First-principles data

Within optB86b-vdW, bilayer MoSSe in AbA/AbA stacking with the S planes facing (bottom layer Se-Mo-S, top layer S-Mo-Se, read upward) (1 GPa out-of-plane compression, bottom-to-top site notation, anions capitalized) (remark: not checked against measurements; sensitive to the choice of valence shells) is found to have a ΔE (ΔH under pressure) vs. AbA BcB stacking of 110.56 meV per unit cell and an interlayer separation measured between the facing planes of atoms of 3.488 Å.